Calculated properties

In-Zn-O in the amorphous phase (In:Zn at. ratio 5:1), In atom (bonded to 6 O; 3.84 Å from the defect) at an O vacancy holding one H (charge -1; as H on metal; the missing O was bonded to 3 In; nearest metals In at 1.7 Å, In at 1.9 Å, In at 2.3 Å, Zn at 3.0 Å and In at 3.8 Å) / r2SCAN (remark: such values missed their lab check, which had only other elements; a learned potential made the glass; it may ionize in a larger cell; metals trap two of the electrons, and in HSE06 such forms are almost never as stable as charge +1) / ¹¹⁵In quadrupolar coupling constant C_Q -160 MHz / electric-field-gradient (EFG) asymmetry η 0.55
In-Ga-O in the amorphous phase (In:Ga at. ratio 2:1), In atom (bonded to 6 O; 3.12 Å from the defect) at interstitial H (charge +1; as a hydroxyl; nearest metals Ga at 2.6 Å, In at 2.7 Å, In at 2.8 Å, In at 2.8 Å and Ga at 3.1 Å) / HSE06 on r²SCAN geometries (remark: such values missed their lab check, which had only other elements; a learned potential made the glass) / ¹¹⁵In quadrupolar coupling constant C_Q -235 MHz
a-InGaZnO (In:Ga:Zn = 3:2:1), In atom (neighbours O at 2.13, 2.14, 2.19 and 2.23 Å; H at 1.83 Å; nearest metal Ga at 2.96 Å; 1.83 Å from the defect) at an O vacancy holding one H (charge -1; as H on metal; the missing O was bonded to 2 In and 1 Ga; nearest metals Ga at 1.7 Å, In at 1.8 Å, In at 2.2 Å, Ga at 3.1 Å and Ga at 3.4 Å) / HSE06 on r²SCAN geometries (remark: such values missed their lab check, which had only other elements; a learned potential made the glass; it may ionize in a larger cell; metals trap two of the electrons, and in HSE06 such forms are almost never as stable as charge +1) / ¹¹⁵In quadrupolar coupling constant C_Q -177 MHz / electric-field-gradient (EFG) asymmetry η 0.86
amorphous In-Ga-Zn oxide (In:Ga:Zn = 3:1:1), In atom (bonded to 5 O; 3.66 Å from the defect) at an O vacancy holding two H (charge 0; as two H on metals; the missing O was bonded to 3 In and 1 Zn; nearest metals In at 2.1 Å, In at 2.1 Å, Zn at 2.3 Å, In at 2.5 Å and Zn at 2.9 Å) / r2SCAN (remark: such values missed their lab check, which had only other elements; a learned potential made the glass) / ¹¹⁵In quadrupolar coupling constant C_Q 200 MHz / electric-field-gradient (EFG) asymmetry η 0.49
amorphous In2O3, In atom (bonded to 5 O at 2.08 to 2.21 Å), pristine, quenched model 6 / LAK on r²SCAN geometries (remark: such values missed their lab check, which had only other elements; a learned potential made the glass; the sign means little, as η is near 1) / ¹¹⁵In quadrupolar coupling constant C_Q 105 MHz
amorphous In-Ga oxide (In:Ga = 3:1), In atom (bonded to 5 O; 3.11 Å from the defect) at interstitial H (charge -1; as H on metal; nearest metals Ga at 1.6 Å, In at 2.4 Å, In at 3.1 Å, In at 3.3 Å and Ga at 3.6 Å) / LAK on r²SCAN geometries (remark: such values missed their lab check, which had only other elements; a learned potential made the glass; usually not the lowest form at this charge; includes a lasting rearrangement of the glass; the sign means little, as η is near 1) / ¹¹⁵In quadrupolar coupling constant C_Q -204 MHz
In-Zn-O in the amorphous phase (In:Zn at. ratio 2:1), In atom (bonded to 5 O; 3.91 Å from the defect) at interstitial H (charge -1; as H on metal; nearest metals Zn at 1.7 Å, In at 1.9 Å, Zn at 2.8 Å, Zn at 3.0 Å and Zn at 3.4 Å) / r2SCAN (remark: such values missed their lab check, which had only other elements; a learned potential made the glass; usually not the lowest form at this charge; includes a lasting rearrangement of the glass) / ¹¹⁵In quadrupolar coupling constant C_Q 246 MHz / electric-field-gradient (EFG) asymmetry η 0.44
a-InGaZnO (In:Ga:Zn = 4:1:1), In atom (neighbours O at 2.07, 2.11, 2.22, 2.22, 2.26 and 2.30 Å; nearest metal Ga at 3.06 Å; 2.69 Å from the defect) at interstitial H (charge +1; as a hydroxyl; nearest metals In at 2.4 Å, In at 2.6 Å, In at 2.7 Å, Ga at 2.8 Å and Ga at 2.8 Å) / LAK on r²SCAN geometries (remark: such values missed their lab check, which had only other elements; a learned potential made the glass; includes a lasting rearrangement of the glass) / ¹¹⁵In quadrupolar coupling constant C_Q 139 MHz / electric-field-gradient (EFG) asymmetry η 0.81
a-InGaZnO (In:Ga:Zn = 5:1:3), In atom (bonded to 6 O; 3.82 Å from the defect) at an O vacancy with one H 2.5 Å away (charge -1; as H on metal; the missing O was bonded to 3 In and 1 Zn; the metals nearest to the vacant site are In at 1.6 Å, In at 1.8 Å, Zn at 2.7 Å, In at 2.7 Å and In at 3.3 Å) / LAK on r²SCAN geometries (remark: such values missed their lab check, which had only other elements; a learned potential made the glass; metals trap two of the electrons, and in HSE06 such forms are almost never as stable as charge +1) / ¹¹⁵In quadrupolar coupling constant C_Q -41 MHz
amorphous InGaZnO4, In atom (bonded to 5 O; 3.97 Å from the defect) at an O vacancy (charge +2; the missing O was bonded to 1 In and 2 Zn; nearest metals Zn at 2.0 Å, In at 2.2 Å, Zn at 2.4 Å, Ga at 2.7 Å and Ga at 2.7 Å) / LAK on r²SCAN geometries (remark: such values missed their lab check, which had only other elements; a learned potential made the glass) / ¹¹⁵In quadrupolar coupling constant C_Q 215 MHz
a-InGaZnO (In:Ga:Zn = 2:3:1), In atom (bonded to 5 O; 2.68 Å from the defect) at interstitial H (charge -1; as a hydroxyl; nearest metals In at 2.6 Å, In at 2.7 Å, In at 2.7 Å, In at 2.8 Å and In at 2.9 Å) / HSE06 on r²SCAN geometries (remark: such values missed their lab check, which had only other elements; a learned potential made the glass; it may ionize in a larger cell; metals trap two of the electrons, and in HSE06 such forms are almost never as stable as charge +1; includes a lasting rearrangement of the glass) / ¹¹⁵In quadrupolar coupling constant C_Q -186 MHz
In-Zn-O in the amorphous phase (In:Zn at. ratio 1:1), In atom (bonded to 6 O at 2.08 to 2.27 Å), pristine, quenched model 7 / r²SCAN with semicore states (remark: such values missed their lab check, which had only other elements; a learned potential made the glass) / ¹¹⁵In quadrupolar coupling constant C_Q -218 MHz